r2SCAN meta-GGA gives La3Au2Zn2Si4 (lanthanum gold zinc silicide) (space group Immm) a resistivity times mean free path along worst axis of 56.4 ×10⁻¹⁶ Ω m².

r2SCAN meta-GGA predicts that the Y-Ir-Ga compound Y3Ir2Ga9 (space group Immm) has a resistivity times mean free path along worst axis of 36.8 ×10⁻¹⁶ Ω m².

r2SCAN shifted to the HSE06 gap + spin-orbit coupling gives Cs3NaMg2Pb2 (space group Pm) a refractive index at 589 nm (at 37° from c) of 3.01, a refractive index at 589 nm (along b) of 2.86 and a refractive index at 589 nm (at 25° from a) of 2.47.

r2SCAN meta-GGA gives the La-Pd-Pt compound LaPdPt (space group Imma) a mean interband ε2 from 800 to 2500 nm of 43.